Calculated properties

r²SCAN run on amorphous InGaZnO4 of low density (5.24 g/cm³), Zn atom (neighbours O at 1.92, 2.01 and 2.10 Å; H at 1.74 Å; nearest metal Zn at 2.91 Å; 1.74 Å from the defect) at an O vacancy holding one H (charge 0; as H on metal; the missing O was bonded to 2 In and 2 Zn; nearest metals In at 1.8 Å, In at 2.2 Å, Zn at 2.3 Å, Zn at 2.5 Å and Ga at 4.0 Å) (remark: not checked against measurements; a learned potential made the glass; the isotropic part lacks core polarization; this form is never the stable one in HSE06) finished: A_iso(⁶⁷Zn) = 38.2 MHz, ⁶⁷Zn HFC tensor principal value of least magnitude = 34.7 MHz, zinc-67 principal hyperfine parameter A of intermediate magnitude = 35.7 MHz, principal ⁶⁷Zn hyperfine coupling constant of largest magnitude = 44.3 MHz